{"compound": "Si(100)-(2×1) slab with one NH2 at the same end of every dimer in a row and one H at the opposite end", "system": "Cl atom (in Cl3Hf; bonded to Hf; one of 3 alike) of the adsorbed product of the step N-H* + HfCl4 → N-HfCl3* + HCl, coverage 0.85 per nm²", "method": "r2SCAN+rVV10", "remark": "the product may have lower forms", "bond length d(Cl-Hf) [Å]": 2.41, "vertical position with respect to the top non-H surface atom prior to adsorption [Å]": 0.3}
{"compound": "Cl-terminated (-111) surface of monoclinic HfO2 with 9.2 Cl atoms per nm²", "system": "reaction Hf(N2H4)2* + 4 Cl* → Hf vacancy + HfCl4(N2H4)2(g) at a top Hf atom (originally bonded to 4 O and 3 Cl), 1.31 nm² cell", "method": "rev-vdW-DF2//r2SCAN+rVV10", "remark": "not checked against measurements; includes the strain of a crowded layer; may include a rearrangement of the surface", "energy change on desorption of the etch product [eV]": 1.91}
{"compound": "abstraction TaI5(g) + H(g) → TaI4(g) + HI(g)", "method": "transition-state theory with Eckart tunneling on r2SCAN-D4//ωB97X-D3(BJ)", "remark": "not checked against measurements; strong spin-orbit coupling is left out", "log₁₀[k∞(100 °C)/(cm³ molec⁻¹ s⁻¹)]": -8.7, "log₁₀[k∞(200 °C)/(cm³ molec⁻¹ s⁻¹)]": -8.7, "log₁₀[k∞(300 °C)/(cm³ molec⁻¹ s⁻¹)]": -8.8, "log₁₀[k∞(400 °C)/(cm³ molec⁻¹ s⁻¹)]": -8.8}
{"compound": "dissociation of cyclo[CH2CH2CH2CH2CH2CH2]* into cyclo[CH2CH2CH2CH2CH2CH]* and H* on the Ru/Si-terminated (110) slab of CsCl-type RuSi", "method": "RPBE//rev-vdW-DF2", "Ea,app (from the gas-phase reactant) [eV]": 1.68}
{"compound": "ZnInGaO4", "space_group": "R3m", "system": "Cr on In's site, ordered model, neutral, 3 unpaired electrons, 1e20 defects/cm³", "method": "PBEsol (partly with r2SCAN force constants) + T-matrix and Boltzmann transport", "remark": "the same calculation in r2SCAN missed its lab check; leaves out scattering by the defect's spin or reorientation; the real, disordered material conducts heat much less well", "⟨τph-def⁻¹⟩ at 0.5 THz (mass difference only) [ns⁻¹]": 0.0049, "⟨τph-def⁻¹⟩ at 1 THz (mass difference only) [ns⁻¹]": 0.073, "⟨τph-def⁻¹⟩ at 1.5 THz (mass difference only) [ns⁻¹]": 0.40, "⟨τph-def⁻¹⟩ at 2 THz (mass difference only) [ns⁻¹]": 0.89, "⟨τph-def⁻¹⟩ at 3 THz (mass difference only) [ns⁻¹]": 10, "⟨τph-def⁻¹⟩ at 4 THz (mass difference only) [ns⁻¹]": 19}
{"compound": "amorphous Ga2O3", "system": "Ga atom (neighbours O at 1.89, 1.90, 1.94, 1.95 and 1.95 Å; nearest metal Ga at 2.89 Å; 4.93 Å from the defect) at an O vacancy (charge +1; the missing O was bonded to 3 Ga; nearest metals Ga at 1.8 Å, Ga at 1.9 Å, Ga at 2.2 Å, Ga at 3.4 Å and Ga at 3.5 Å)", "method": "LAK on r2SCAN geometries", "remark": "not checked against measurements; a learned potential made the glass; the isotropic part lacks core polarization; this form is never the stable one in HSE06", "⁶⁹Ga isotropic HFC constant [MHz]": 44.2, "⁶⁹Ga principal hyperfine coupling (smallest in magnitude) [MHz]": 41.7, "intermediate-magnitude ⁶⁹Ga A-tensor principal component [MHz]": 42.0, "⁶⁹Ga hyperfine principal value (largest in magnitude) [MHz]": 48.8}
{"compound": "HfZrO4", "space_group": "Cmmm", "system": "interstitial W, with the pure elements as reservoirs", "method": "rev-vdW-DF2 with HSE06 band edges", "remark": "a lower state may be missing; not checked against measurements", "formation energy ΔEf with the Fermi level at the center of the bandgap [eV]": 2.84, "lowest-formation-energy charge state at midgap [e]": 3}
{"compound": "the aqueous cleavage of the Ga-Sb bond of Ga(OH)2(H2O)-SbH2 (a cluster model of GaSb) by HBr", "system": "3 further explicit waters, etchant at 1 mol/L, its parts already together, direct path with no adduct", "method": "LC-ωPBE-D3(BJ)/SMD//B3LYP-D4", "remark": "this method missed its lab check; the change with temperature is unreliable; a lower path may exist; the metal has fewer neighbors than in many solids, so may react far more easily than its film; the metal may hold too few waters; ωB97M-V's barriers on metals are below measured ones", "log10(k_Eyring/s⁻¹) per bond at 80 °C with 1 mol/L pre-associated etchant": 1.6}
{"compound": "isolated neutral Ar–Pb diatomic system", "system": "lowest electronic state found, relative to the separate atoms", "method": "scalar-relativistic r2SCAN", "remark": "not checked against measurements; lacks spin-orbit coupling, which matters here", "interatomic potential at 1.6 Å [eV]": 19.56, "interatomic potential at 1.8 Å [eV]": 9.392, "interatomic potential at 2 Å [eV]": 4.437, "interatomic potential at 2.2 Å [eV]": 2.018, "interatomic potential at 2.4 Å [eV]": 0.850, "interatomic potential at 2.6 Å [eV]": 0.303}
{"compound": "gas-phase dissociative ionization e⁻ + IrCp(C4H6) → IrCp⁺ + 1,3-C4H6 + 2 e⁻", "system": "ligand: butadiene", "method": "PBE0-D3(BJ)//ωB97X-D3(BJ)", "remark": "not checked against measurements", "reaction threshold energy from thermochemistry at 0 K [eV]": 11.24}
{"compound": "N2O adsorbed on β-Si3N4(0001) with 6.0 NH2 and 6.0 NH per nm²", "system": "coverage 0.67 per nm², intact", "method": "HSE06-D3//r2SCAN+rVV10", "remark": "not checked against measurements", "adsorption energy (negative if bound) [eV]": -0.24}
{"compound": "an N dangling bond (backed by three Ga) with added H near the interface of Al2SiO5 on GaN(0001)", "system": "1.2 Å into the GaN from interface 2, the N face, (000-1), of GaN against Al2SiO5", "method": "HSE06", "remark": "one site in one model; a lower structure may be missing; not checked against measurements", "defect passivation energy with a reservoir of H2 molecules and a mid-gap Fermi level in GaN (negative for an exothermic reaction) [eV]": -2.37}
{"compound": "the reaction WOCl4* → WOCl3* + Cl* on W(110)", "method": "optB88-vdW//rev-vdW-DF2", "remark": "this method puts whole depositions too far uphill", "ΔE of reaction with adsorbates at infinite separation [eV]": -1.22}
{"compound": "Co at the Σ5 (310)[001] symmetric tilt grain boundary in fcc Rh", "system": "substituting on the most compressed Rh site, one solute atom per 0.91 nm²", "method": "r2SCAN", "remark": "this method missed its lab check", "impurity segregation energy with respect to the substitutional position in bulk Rh (negative = attractive) [eV]": -0.05}
{"compound": "rearranged form of amorphous SiO2 with F", "system": "one impact of a neutral 5 eV F atom, incident along the normal, aimed at a point 0.1 Å from the highest Si atom, on a line that passes 0.89 Å from F 0.8 Å above the top and 0.10 Å from Si 0.4 Å below the top, slab at 0 K, depths below the host's highest atom, negative above it", "method": "r2SCAN molecular dynamics", "remark": "one trajectory, not a mean; a learned potential made the glass", "depth of the projectile at t = 71.3 fs [Å]": -0.82, "depth of the projectile at t = 106.9 fs [Å]": -0.77, "depth of the projectile at t = 145.9 fs [Å]": -1.06, "depth of the projectile at t = 184.9 fs [Å]": -1.16, "depth of the projectile at t = 223.9 fs [Å]": -1.41}
{"compound": "CaZrO3 perovskite", "system": "(001) film at 0% biaxial strain, space group Pnma, pseudocubic axes a ≤ b, single domain at 0 K and fixed strain", "method": "r2SCAN+rVV10 with PBEsol's Born charges and ε∞", "remark": "not checked against measurements", "⟨εs⟩": 36.2, "static dielectric constant perpendicular to the film": 29.2, "static κ along the a axis": 28.9, "static permittivity in the b direction": 50.5, "static permittivity εc": 29.2}
{"compound": "outward diffusion of F at the Si-terminated TaSi2(10-12) surface", "system": "1.0 F atoms/nm², from its most stable site up to 2.15 Å deep to that on the surface", "method": "r2SCAN+rVV10 on rescaled rev-vdW-DF2 geometries", "remark": "not checked against measurements; a host atom moved far off its site", "overall energy barrier without zero-point correction [eV]": 0.20}
{"compound": "TaRhGe", "space_group": "Pnma", "system": "r2SCAN structure, axes b < a < c", "method": "LAK", "resistivity–mean free path product for transport along a, constant-λ approximation [×10⁻¹⁶ Ω m²]": 70.1, "ρ₀λ product along b (constant mean free path approximation) [×10⁻¹⁶ Ω m²]": 56.1, "product of bulk resistivity and electron mean free path for current along c, with constant mean free path [×10⁻¹⁶ Ω m²]": 79.2, "ratio λ/⟨σ⟩ of mean free path to direction-averaged conductivity (constant λ) [×10⁻¹⁶ Ω m²]": 67.1}
{"compound": "fluorinated wurtzite ZnO (10-10) surface with an F coverage of 11.9 nm⁻²", "system": "ligand transfer F* + HCl → Cl* + HF, which hands Cl to a top Zn atom (originally bonded to 4 F and 1 O), 1.34 nm² cell", "method": "ωB97M-V//r2SCAN+rVV10", "remark": "r2SCAN+rVV10 missed its lab check on barriers; includes a rearrangement after desorption; the surface is metastable, as it has a lower form", "effective activation energy Ea,eff (largest uphill climb from any state to a later one, desorption included) [eV]": 0.17}
{"compound": "C", "space_group": "Fd-3m", "system": "slip by 1/6[11-2] on (111), in the glide set, under 2% tensile biaxial strain in the plane", "method": "HSE06 on r2SCAN geometries", "remark": "not checked against measurements", "unstable stacking fault energy γ_usf with relaxation only normal to the slip plane [mJ/m²]": 5648, "γ-surface energy at the full slip vector, atoms relaxed only perpendicular to the slip plane [mJ/m²]": 426}
{"compound": "TiAl", "space_group": "P4/mmm", "system": "cleavage on the (111) plane, L10 structure, cut between atomic planes 2.31 Å apart, with Ti and Al outermost on both sides", "method": "r2SCAN", "remark": "r2SCAN probably overstates the clean faces' magnetism", "unrelaxed separation energy at an opening displacement of 0.15 Å [J/m^2]": 0.097, "unrelaxed separation energy at an opening displacement of 0.3 Å [J/m^2]": 0.335, "unrelaxed separation energy at an opening displacement of 0.45 Å [J/m^2]": 0.640, "unrelaxed separation energy at an opening displacement of 0.6 Å [J/m^2]": 0.988, "unrelaxed separation energy at an opening displacement of 0.65 Å [J/m^2]": 1.107, "unrelaxed separation energy at an opening displacement of 0.8 Å [J/m^2]": 1.460}
{"compound": "the gas-phase dissociative electron attachment e⁻ + ZrMeF3 → ZrMeF2 + F⁻", "method": "ωB97M-V//ωB97X-D3(BJ)", "remark": "not checked against measurements", "reaction threshold energy from thermochemistry at 0 K [eV]": 3.52}
{"compound": "bare (0001)-oriented ruthenium surface", "system": "ordered monolayer of the phosphonic acid C12H24F3O3P (R-PO(OH)2 → RPO3H* + ½ H2, R = 12,12,12-trifluorododecyl)", "method": "BEEF-vdW on rev-vdW-DF2 geometries", "remark": "this kind of calculation missed its lab check", "molecular areal density of lowest energy per molecule (candidates 3.17, 3.97 and 4.54) [molecules/nm²]": 3.17}
{"compound": "gas-phase dissociation Rh(NH2)(chd) → Rh(chd) + NH2", "system": "chd: 1,3-cyclohexadiene", "method": "ωB97M-V//ωB97X-D3(BJ)", "remark": "not checked against measurements", "energy required to break the bond at T = 0 K [eV]": 3.40}